Computed values

We ran a mean-field microkinetic model on RPBE//rev-vdW-DF2 (worse than guessing on published processes) on the NiSi thermal ALD recipe (dose 1: Ni(Me-amd)2, dose 2: SiH₃Cl, substrate: Ni/Si-terminated NiSi(111)) (doses: 10 Pa for 2 s then 100 Pa for 10 s, with 5 s purges, Me-amd: N,N'-dimethylacetamidinate) (remark: this model missed its lab check; growth from the precursor alone may be false; the precursor already loosens a ligand as it lands; the model has no sink for the precursor's carbon, so any that stays limits growth; no growth of NiSi, with solid C favoured; that may be false, as this functional puts deposition too far uphill; not yet steady) and found that its net Ni growth per cycle at 100 °C is 0.00 atoms/nm², its net Si growth per cycle at 100 °C is 0.00 atoms/nm², its net Ni growth per cycle at 200 °C is 0.037 atoms/nm² and its net Si growth per cycle at 200 °C is 0.010 atoms/nm².

We ran a mean-field microkinetic model on RPBE//rev-vdW-DF2 (worse than guessing on published processes) on thermal ALD of NiSi2 on Si-terminated NiSi2(111) from Ni(iPr-dad)2, then SiCl4, then H2 (doses: 10 Pa for 2 s then 100 Pa for 10 s then 100 Pa for 10 s, with 5 s purges, iPr-dad: 1,4-diisopropyl-1,4-diazabutadiene) (remark: this model missed its lab check; growth from the precursor alone may be false; the model has no sink for the precursor's carbon, so any that stays limits growth; no growth of NiSi2; that may be false, as this functional puts deposition too far uphill) and found that its net Ni growth per cycle at 100 °C is 0.00 atoms/nm², its net Si growth per cycle at 100 °C is 0.00 atoms/nm², its net Ni growth per cycle at 200 °C is 0.00 atoms/nm², its net Si growth per cycle at 200 °C is 0.00 atoms/nm², its net Ni growth per cycle at 300 °C is 0.00 atoms/nm² and its net Si growth per cycle at 300 °C is 0.00 atoms/nm².

When thermal ALD of Ni2Si on Ni-terminated δ-Ni2Si(100) (axes b < a < c) from Ni(EtCp)2, then Si3H8 (doses: 10 Pa for 2 s then 100 Pa for 10 s, with 5 s purges) is calculated with a mean-field microkinetic model on optB88-vdW//rev-vdW-DF2 (worse than guessing on published processes) (remark: this model missed its lab check; growth from the precursor alone may be false; the model has no sink for the precursor's carbon, so any that stays limits growth; saturation is unsure, as dense layers rebuild the surface; no growth of Ni2Si, with solid C favoured; that may be false, as this functional puts deposition too far uphill), the net Ni growth per cycle at 100 °C is 0.00 atoms/nm² and the net Si growth per cycle at 100 °C is 0.0065 atoms/nm².